First-principles data

Compound; System; Theory; Remark; Vibrational frequency in the harmonic approximation [1/cm]
α-cristobalite SiO2(101) with 4.9 single silanols per nm²; band of the symmetric C-H stretch of CH3 bonded to Mo (one mode per cell) at the reacting site after the step O-MoCl4* + AlMe3 → O-MoMeCl3* + AlMe2Cl (earlier: MoCl5 binds at O-H and loses Cl as HCl), 1.6 nm² cell; rev-vdW-DF2; "such values missed their lab check in r2SCAN+rVV10; the product may have lower forms"; 2915